Calculated properties

* In-Ga-O in the amorphous phase (In:Ga at. ratio 2:1), 12 non-hydroxyl O atoms (those within 4 Å of the defect) at interstitial H (charge -1; as a hydroxyl; nearest metals In at 2.1 Å, In at 2.4 Å, In at 2.4 Å, In at 2.7 Å and In at 2.8 Å): r2SCAN meta-GGA (remark: not checked against measurements; a learned potential made the glass; the structure isn't a minimum in HSE06; it may ionize in a larger cell; metals trap two of the electrons, and in HSE06 such forms are almost never as stable as charge +1; without the cell's charged background, about 0.2 eV higher per unit of positive charge) mean O 1s ΔBE (initial state, same atoms, defective minus defect-free) -0.07 eV
* amorphous Ga-Zn oxide (Ga:Zn = 1:2), 12 non-hydroxyl O atoms (those within 4 Å of the defect) at interstitial H (charge -1; as a hydroxyl; nearest metals Zn at 2.2 Å, Zn at 2.4 Å, Zn at 2.4 Å, Zn at 2.5 Å and Zn at 2.6 Å): r2SCAN meta-GGA (remark: not checked against measurements; a learned potential made the glass; metals trap two of the electrons, and in HSE06 such forms are almost never as stable as charge +1; includes a lasting rearrangement of the glass; without the cell's charged background, about 0.2 eV higher per unit of positive charge) mean O 1s ΔBE (initial state, same atoms, defective minus defect-free) -0.20 eV